With r2SCAN, we obtain for Al-site Be (Be_{Al}) in aluminium nitride (charge 0, C3v symmetry, atom: the defect's Be, with 3 N as neighbours) a highest local vibrational mode (LVM) frequency with only this atom allowed to move of 634 cm^-1, a ν̃_E (intermediate-stiffness axis, all other atoms fixed) of 633 cm^-1 and a lowest principal Einstein frequency of the atom with the rest of the lattice held fixed of 457 cm^-1.
With HSE06 at r2SCAN's lattice, we obtain for a N-on-B antisite (N_{B}) in boron nitride [#216] (charge -1, Cs symmetry, atom: the defect's N, with 2 N as neighbours) a highest local vibrational mode (LVM) frequency with only this atom allowed to move of 889 cm^-1.